crystal	symmetry	system	functional	remark	result	experiment
Pd1 Si2 Ta2	Immm, No. 71	-	HSE03	-	lowest ω_opt(Γ) (< 0 if imaginary) 76.72 cm⁻¹	-
Hf1 O2 Sc1	P6_3/mmc, No. 194	-	DFT (PBEsol)	-	calculated energy band gap 0.0 eV	-
Cs1 Li1 Se1	P-6m2, No. 187	on the lattice of CsLiS	DFT (r2SCAN)	-	calculated energy band gap 2.7 eV	-
F6 In1 Na1 Sr1	P312, No. 149	at 7.5 GPa	DFT (r2SCAN)	-	lowest ω_opt(Γ) (< 0 if imaginary) -73.01 cm⁻¹; direction-averaged optical dielectric constant 2.098; isotropically averaged refractive index n(λ → ∞) 1.448; optical birefringence (extraordinary minus ordinary) -0.018	-
Al9 Ni2 Sr1	P6/mmm, No. 191	-	PBEsol+DMFT	-	largest long-lived d-shell local moment in the paramagnetic state 0.032 Bohr magnetons; highest instantaneous on-site magnetic moment of the d electrons 0.942 Bohr magnetons; QP mass enhancement 1.030	-
Mg6 Si1 Sn1	Amm2, No. 38	-	HISS	-	calculated energy band gap 0.0 eV	-
zinc aluminum selenide	P-42m, No. 111	-	DFT (r2SCAN)	-	unit-cell edge length a 5.445 angstrom; c-axis lattice parameter 5.640 angstrom; mass per unit volume 4.322 g/cm^3; avg. NN distance r_NN 2.416 angstrom; shortest Zn–X distance (X any atom) 2.460 angstrom	ZnAl2Se4 (I-4): density 4.37 g/cm³ (direct experimental density, not x-ray)
trihafnium tetranitride	C2/m, No. 12	-	DFT (PBEsol)	-	Debye temperature from elastic wave velocities 489.2 K	-
Ti1 Zr4	I4/m, No. 87	-	hybrid DFT (HSE06)	-	C33 122.6 GPa; C44 62.68 GPa; Poisson's ratio (Hill) 0.311; polycrystalline P-wave velocity 4.903 km/s; shear sound speed (polycrystalline) 2.568 km/s; Debye temperature from elastic wave velocities 304.7 K	-
ZrS3	P21/m	-1.5% uniaxial strain along [010]	HSE06+D3(BJ)	-	calculated energy band gap 1.7 eV	unstrained ZrS3 (ZrSe3 type, P21/m): optical gap 2.08 eV (single crystal, indirect exciton gap, E perpendicular to b, optical absorption)
Nb1 Si4 Ti2 Zr1	Pm, No. 6	-	hybrid DFT (HSE06)	doubtful: it includes the strain energy of another functional's geometry	formation enthalpy -0.8 eV atom⁻¹	-
CaZrGa	P4/nmm	-	hybrid DFT (HSE06)	-	formation enthalpy -0.3 eV atom⁻¹	-
Ca1 Pt1 Si1 Sn2	I4mm, No. 107	-	hybrid DFT (HSE06)	-	formation enthalpy -0.6 eV atom⁻¹	-
Ir1 Na1 S1 Se1	R3m, No. 160	-	DFT (r2SCAN)	-	formation enthalpy -0.6 eV atom⁻¹	-
Cu2 Sn3	P-3m1, No. 164	-	hybrid DFT (HSE06)	-	lowest ω_opt(Γ) (< 0 if imaginary) 52.51 cm⁻¹	-
Ta3VW2C3	P3m1	-	HISS	-	calculated energy band gap 0.0 eV	-